Computed values

We ran HSE06 hybrid DFT on GeH₂Br₂ (space group No. 12) (keeping the GeH₂Cl₂ lattice) (remark: doubtful) and found that its harmonic average of the effective mass of holes over crystal directions is 1.432 m_0. When ordered AlSe₀.₅S₀.₅ (space group No. 10) is calculated with DFT (PBEsol) (remark: doubtful), the harmonic average of the effective mass of holes over crystal directions is 0.761 m_0.